We ran PBEsol (partly with r2SCAN force constants) + T-matrix and Boltzmann transport on a Cl_C center in 4H-SiC (P6_3mc, No. 186) (4H polytype, C(h) site, q = -1, no phonon-carrier scattering, defect concentration 1×10²⁰ cm⁻³) (remark: the same calculation in r2SCAN missed its lab check on dopants that give free carriers; from a small supercell, whose images affect the defect strongly) and found that its average phonon-defect relaxation rate 1/τ at 2 THz, mass mismatch only is 0.060 ns⁻¹, its average phonon-defect relaxation rate 1/τ at 3 THz, mass mismatch only is 0.33 ns⁻¹, its average phonon-defect relaxation rate 1/τ at 4 THz, mass mismatch only is 1.2 ns⁻¹, its average phonon-defect relaxation rate 1/τ at 6 THz, mass mismatch only is 11 ns⁻¹, its average phonon-defect relaxation rate 1/τ at 8 THz, mass mismatch only is 48 ns⁻¹ and its average phonon-defect relaxation rate 1/τ at 12 THz, mass mismatch only is 21 ns⁻¹.
When Mn on Zn's site in wurtzite ZnO (P63mc) (neutral, 5 unpaired electrons, 1e20 defects/cm³) is calculated with r2SCAN + T-matrix and Boltzmann transport (remark: this method missed its lab check; leaves out scattering by the defect's spin or reorientation), the average phonon-defect relaxation rate 1/τ at 1.5 THz, mass mismatch only is 0.024 ns⁻¹, the average phonon-defect relaxation rate 1/τ at 2 THz, mass mismatch only is 0.086 ns⁻¹, the average phonon-defect relaxation rate 1/τ at 3 THz, mass mismatch only is 1.2 ns⁻¹ and the average phonon-defect relaxation rate 1/τ at 4 THz, mass mismatch only is 2.2 ns⁻¹.
We ran PBEsol (partly with r2SCAN force constants) + T-matrix and Boltzmann transport on a P_O center in monoclinic HfO2 (3-fold O site, q = +1, relaxed to an off-site P_i–V_O-like geometry, no phonon–carrier scattering, defect density 1e20 cm⁻³) (remark: the same calculation in r2SCAN missed its lab check on dopants that give free carriers; the host's anharmonic force constants fit less well than usual) and found that its average phonon-defect relaxation rate 1/τ at 1.5 THz, mass mismatch only is 0.0098 ns⁻¹, its average phonon-defect relaxation rate 1/τ at 2 THz, mass mismatch only is 0.031 ns⁻¹, its average phonon-defect relaxation rate 1/τ at 3 THz, mass mismatch only is 0.27 ns⁻¹, its average phonon-defect relaxation rate 1/τ at 4 THz, mass mismatch only is 2.7 ns⁻¹, its average phonon-defect relaxation rate 1/τ at 6 THz, mass mismatch only is 15 ns⁻¹ and its average phonon-defect relaxation rate 1/τ at 8 THz, mass mismatch only is 28 ns⁻¹.
We ran PBEsol (partly with r2SCAN force constants) + T-matrix and Boltzmann transport on a Pt_Ga center in rhombohedral ZnInGaO4 (R3m, No. 160) (ordered cell, neutral defect with 1 unpaired spin, defect density 1e20 cm⁻³) (remark: the same calculation in r2SCAN missed its lab check; leaves out scattering by the defect's spin or reorientation; the real, disordered material conducts heat much less well) and found that its average phonon-defect relaxation rate 1/τ at 0.5 THz, mass mismatch only is 0.022 ns⁻¹, its average phonon-defect relaxation rate 1/τ at 1 THz, mass mismatch only is 0.40 ns⁻¹, its average phonon-defect relaxation rate 1/τ at 1.5 THz, mass mismatch only is 2.8 ns⁻¹, its average phonon-defect relaxation rate 1/τ at 2 THz, mass mismatch only is 11 ns⁻¹, its average phonon-defect relaxation rate 1/τ at 3 THz, mass mismatch only is 29 ns⁻¹ and its average phonon-defect relaxation rate 1/τ at 4 THz, mass mismatch only is 36 ns⁻¹.
When a Mo_B center in cubic BAs (F-43m, No. 216) (uncharged, spin moment 1 μ_B per defect, 1e20 defects per cm³) is calculated with HSE06 (partly with r2SCAN force constants) + T-matrix and Boltzmann transport (remark: the same calculation in r2SCAN missed its lab check; leaves out scattering by the defect's spin or reorientation; rough, as its electronic state depends on the k-points), the average phonon-defect relaxation rate 1/τ at 1.5 THz, mass mismatch only is 0.33 ns⁻¹, the average phonon-defect relaxation rate 1/τ at 2 THz, mass mismatch only is 1.3 ns⁻¹, the average phonon-defect relaxation rate 1/τ at 3 THz, mass mismatch only is 14 ns⁻¹, the average phonon-defect relaxation rate 1/τ at 4 THz, mass mismatch only is 93 ns⁻¹, the average phonon-defect relaxation rate 1/τ at 6 THz, mass mismatch only is 32 ns⁻¹ and the average phonon-defect relaxation rate 1/τ at 8 THz, mass mismatch only is 30 ns⁻¹.
When a S_Sb center in zinc blende GaSb (F-43m, No. 216) (defect charge +1, concentration 1e20 cm⁻³, carrier-phonon scattering not included) is calculated with r2SCAN + T-matrix and Boltzmann transport (remark: this method missed its lab check on dopants that give free carriers), the average phonon-defect relaxation rate 1/τ at 0.5 THz, mass mismatch only is 0.029 ns⁻¹, the average phonon-defect relaxation rate 1/τ at 1 THz, mass mismatch only is 0.52 ns⁻¹, the average phonon-defect relaxation rate 1/τ at 1.5 THz, mass mismatch only is 5.0 ns⁻¹, the average phonon-defect relaxation rate 1/τ at 2 THz, mass mismatch only is 24 ns⁻¹ and the average phonon-defect relaxation rate 1/τ at 3 THz, mass mismatch only is 12 ns⁻¹.